According to rSCAN, Ba$_{2}$AlBiO$_{6}$ (Fm$\bar{3}$m) (remark: doubtful: the gap is so narrow that the bands may be crossed or inverted) has a calculated band gap of 0.10 eV.
According to rev-vdW-DF2, Y4ZrCu (P4/mmm) has a density of states within about 0.2 eV of the Fermi level of 1.178 states/eV per atom.
According to r2SCAN+D3(BJ), Ti$_{4}$N$_{4}$At$_{3}$Br (Fmm2) (on the lattice of Hf4N4At3Br) has a lowest optical phonon at the zone centre (negative if imaginary) of 37.59 cm⁻¹.
According to PBEsol, BaAgAl$_{3}$ (I4mm) (on the lattice of BaAgGa3) has a resistivity from phonons at 300 K (in the basal plane) of 23.31 μΩ cm, a resistivity from phonons at 300 K (along c) of 30.98 μΩ cm, an electron-phonon coupling constant λ of 0.498 and an electrons' mean free path at 300 K of 6.216 nm.
According to r2SCAN, WAg$_{2}$Cu (I4/mmm) has a volume of 15.3 Å³ per atom.
At the mBEEF level, Sn4STe3 (C2/m) (remark: doubtful: it includes the strain energy of another functional's geometry) shows a formation energy of -0.22 eV per atom.
According to MACE-MPA-0 (machine-learned potential), LuSbO$_{4}$ (P2/c) (remark: without LO-TO splitting) has a highest zone-center phonon frequency of 709 cm⁻¹.
According to MACE-MPA-0 (machine-learned potential), MgSc$_{2}$SnO$_{6}$ (R3) (remark: without LO-TO splitting) has a highest zone-center phonon frequency of 617 cm⁻¹.
At the PBEsol level, rocksalt ZrN (-3% uniaxial strain along [111]) shows a resistivity at 300 K of 10.8 μΩ cm. As measured, unstrained ZrN (cubic, Fm-3m) has a resistivity of 20 μΩ cm (293 K).
At the PET-OMat-S (machine-learned potential) level, Nb$_{3}$Ru$_{6}$MnFe$_{2}$ (Immm) shows a bulk modulus of 225 GPa.
According to HISS, MgPb$_{2}$SnS$_{4}$ (P2/m) (-1.2% uniaxial strain along [100]) has a calculated band gap of 0.18 eV.
At the r2SCAN level, GaAlN$_{2}$ (R3m) (+1% biaxial strain in the (0001) plane) shows a calculated smallest direct gap of 3.111 eV.